Computed values

Calculations on a surface W atom (bonded to H and 10 W, and to C and Ga of the adsorbate; 0.1 Å above the adsorbate-free surface's top heavy atom) beside reacted GaMe3 (split into CH3Ga (on W) and 2 × CH3 (on W)) on bare (110)-oriented tungsten surface (coverage 0.88 per nm²) with r2SCAN+rVV10 (remark: other products may be lower) yield a W–H bond length of 2.22 Å, a length of the shortest tungsten–tungsten bond of 2.72 Å, a d$_{max}$(W–W) of 3.20 Å, a bond length between surface W and adsorbate C of 2.46 Å and a bond length between surface W and adsorbate Ga of 3.06 Å.